Computed values

| crystal | space group | functional | size of the largest magnetic moment inside any iron atomic sphere [Bohr magnetons] |
|---|---|---|---|
| Fe4OF6 | P42/nmc | HSE06 | 3.46 |